Calculated properties

rock-salt ZrN [Fm-3m], neutral H interstitial, 32-atom cell; GGA-PBE; density of states within about 0.4 eV of the Fermi level: 0.314 states/eV per atom